Calculated properties

r2SCAN+rVV10 run on ZnTe in R-3m finished: electron effective mass in the ab plane = 0.11 m₀ [observed: ZnTe (F-43m): electron mass 0.12 m_e (weighted average over directions)]
r2SCAN+rVV10 run on C2H6CdCl2N10 in P21/c finished: m_e* at 12° from the ab-plane normal = 3.4 m₀, electron effective mass m_e* at 12° from a = 11 m₀
r²SCAN run on MgAl2O4 in Pnma finished: electron mass parallel to the b-axis = 0.37 m₀, a-axis electron effective mass = 0.40 m₀, electron effective mass along c = 0.43 m₀
r2SCAN+U run on NiFeGaO4 in P4122 finished: electron effective mass in the ab plane = 9.3 m₀, electron effective mass along c = 5.3 m₀
r2SCAN+rVV10 run on NaPb2ICl4 in C2/m finished: electron mass parallel to the b-axis = 0.41 m₀, m_e* at 16° from the ab-plane normal = 0.51 m₀, electron effective mass m_e* at 16° from a = 1.4 m₀
r2SCAN+rVV10 run on C5H8Cl3MnNO in P21/c finished: electron mass parallel to the b-axis = 5.9 m₀
r2SCAN+rVV10 run on Cs2KPaSe4 in P2/m finished: electron mass parallel to the b-axis = 2.8 m₀, effective mass of electrons in the [101] direction = 22 m₀
r²SCAN run on DyVO4 in I41/amd finished: electron effective mass in the ab plane = 1.4 m₀, electron effective mass along c = 0.99 m₀